| Formula | Symmetry | System | Functional | Ca–Te nearest-neighbour bond length for charge -1 [angstrom] | Δr(Ca) from the lattice site, q = -1 [angstrom] |
|---|---|---|---|---|---|
| α-diarsenic tritelluride | No. 12 | arsenic-site calcium (Ca(As)), at the 4i position with 3 Te nearest neighbours at 2.67 Å on average | DD-RSH-CAM | 3.08 | 0.81 |